DFT-r2SCAN gives monoclinic CaAl₂O₄ in P2₁/m a shear elastic modulus of 83 GPa and a Young's modulus of 212 GPa.

DFT-r2SCAN predicts that orthorhombic EuZnSn in Pnma has a shear elastic modulus of 35.4 GPa and a Young's modulus of 86 GPa.

DFT-PBE predicts that orthorhombic TbOsB₂ in Pnma has a shear elastic modulus of 126.4 GPa and a Young's modulus of 315 GPa.

r2SCAN+rVV10 predicts that orthorhombic CsNa₂I₃ in Immm has a shear elastic modulus of 7 GPa and a Young's modulus of 18 GPa.

r2SCAN+rVV10 gives CdPbPo2 in P212121 a shear elastic modulus of 13.7 GPa and a Young's modulus of 35.2 GPa.

DFT-r2SCAN predicts that W4Re3B3 in P63mc (no spin) has a shear elastic modulus of 163 GPa and a Young's modulus of 425 GPa.

DFT-r2SCAN gives cubic Eu₃TlO in Pm3̄m a shear elastic modulus of 28.1 GPa and a Young's modulus of 71 GPa.

DFT-r2SCAN gives monoclinic NaGa₂H₇ in C2 a shear elastic modulus of 4.4 GPa and a Young's modulus of 10 GPa.

DFT-r2SCAN gives orthorhombic VCoPt in Imm2 (NM calculation) a shear elastic modulus of 88 GPa and a Young's modulus of 237 GPa.

DFT-r2SCAN gives marcasite-type MnSb2 in Pnnm (no spin) a shear elastic modulus of 53 GPa and a Young's modulus of 136 GPa.

DFT-r2SCAN predicts that cubic NpMn₂ in Fd3̄m has a shear elastic modulus of 42 GPa and a Young's modulus of 103 GPa.

DFT-r2SCAN gives tetragonal RbPt₂CdIn in I4̄m2 a shear elastic modulus of 23 GPa and a Young's modulus of 61 GPa.

DFT-PBE predicts that PdIn in Pm-3m has a shear elastic modulus of 28 GPa and a Young's modulus of 78 GPa.

DFT-r2SCAN gives tetragonal LaRuSi₃ in I4mm a shear elastic modulus of 66 GPa and a Young's modulus of 166 GPa.

r2SCAN+rVV10 predicts that monoclinic Rb₃CuSnO₅ in P2₁/m has a shear elastic modulus of 20 GPa and a Young's modulus of 50 GPa.

DFT-r2SCAN predicts that half-Heusler LuPtSb has a shear elastic modulus of 56 GPa and a Young's modulus of 145 GPa.

r2SCAN+rVV10 gives rhombohedral Ca₂Pb₆Sn₁₁O₃₀ in R3̄ a shear elastic modulus of 25 GPa and a Young's modulus of 66 GPa.

DFT-r2SCAN gives Mg2GeO4 in Fd-3m a shear elastic modulus of 109.1 GPa and a Young's modulus of 272 GPa. In the lab, it shows a shear modulus of 110 GPa (spinel, single crystal, 298 K).

DFT-r2SCAN gives monoclinic BiIrSe in P2₁/c a shear elastic modulus of 45 GPa and a Young's modulus of 119 GPa.

r2SCAN+rVV10 predicts that KSbO3 in R-3 has a shear elastic modulus of 38 GPa and a Young's modulus of 99 GPa.

DFT-r2SCAN predicts that tetragonal GdZnSn₂ in P4/nmm has a shear elastic modulus of 35 GPa and a Young's modulus of 89 GPa.

DFT-PBE gives trigonal CrNiP₈ in P3̄1c a shear elastic modulus of 99 GPa and a Young's modulus of 235 GPa.

r2SCAN+U predicts that monoclinic Al₇CrO₁₀(OH)₄ in P2₁ has a shear elastic modulus of 150 GPa and a Young's modulus of 363 GPa.

r2SCAN+rVV10 predicts that rhombohedral CsAu₃Tl₂Sb₂ in R3̄m (NM calculation) has a shear elastic modulus of 5 GPa and a Young's modulus of 15 GPa.